Simulation summary

HISS run on interstitial Ga near the interface of amorphous SiO2 on amorphous InGaZnO4 (model 2), 2.3 Å into the amorphous SiO2 from interface 2, bonded to 5 O at charge +3, bonded to 1 O at charge +1 (remark: one site in one model; shallow levels aren't counted; its depth differs with its charge) finished: stable defect charge at E_F − E_V = 0, with E_V that of a-InGaZnO4 = 3 e, equilibrium charge state at E_F = E_C in a-InGaZnO4 = 1 e